Computed values

1. K2NaMnF6 (space group I4/mmm), +2.4% biaxial strain in the (001) plane: DFT-PBE relative change in the (001) interplanar spacing -1.255 %
2. NdAlGe (space group I41md), +2.4% biaxial strain in the (001) plane: DFT (LDA) relative change in the (001) interplanar spacing -1.775 %
3. Sr2TiNbO6 (space group P4/mmm), +1% biaxial strain in the (001) plane: DFT-PBEsol relative change in the (001) interplanar spacing -0.510 %
4. Pb2TiSnO6 (space group I4mm), -0.5% biaxial strain in the (001) plane: DFT-PBEsol relative change in the (001) interplanar spacing 0.538 %
5. TiWAl6 (space group P4/mmm), -2.4% biaxial strain in the (001) plane: DFT-PBE relative change in the (001) interplanar spacing 0.983 %
6. W2Mo2GeSi7 (space group P4mm), +2.4% biaxial strain in the (001) plane: DFT-r2SCAN relative change in the (001) interplanar spacing -0.762 %
7. CdGa2GeN4 (space group I-4), +0.75% biaxial strain in the (001) plane: DFT-PBEsol relative change in the (001) interplanar spacing -0.857 %
8. tetragonal BiFeO3, +1.5% biaxial strain in the (001) plane: rev-vdW-DF2 relative change in the (001) interplanar spacing -2.019 %
9. TbRhSi3 (space group I4mm), -0.75% biaxial strain in the (001) plane: DFT-PBE relative change in the (001) interplanar spacing 0.614 %
10. LaNiSi (space group I41md), -1% biaxial strain in the (001) plane: DFT (LDA) relative change in the (001) interplanar spacing 0.998 %
11. Ta3W2Cr3N4 (space group P4mm), +1.2% biaxial strain in the (001) plane: DFT-PBE relative change in the (001) interplanar spacing -0.763 %
12. Hf4ZrN5 (space group I4/mmm), -2% biaxial strain in the (001) plane: DFT-r2SCAN relative change in the (001) interplanar spacing 0.879 %
13. rutile-type WO2, +2.4% biaxial strain in the (001) plane: DFT-PBEsol relative change in the (001) interplanar spacing -1.253 %
14. Mg4MnO5 (space group I4/mmm), -2% biaxial strain in the (001) plane: DFT-PBEsol relative change in the (001) interplanar spacing 1.634 %
15. TaWC2 (space group P4/mmm), +2.4% biaxial strain in the (001) plane: DFT-PBEsol relative change in the (001) interplanar spacing -0.752 %
16. NbRuCoAl (space group P4mm), -0.8% biaxial strain in the (001) plane: DFT-PBEsol relative change in the (001) interplanar spacing 0.718 %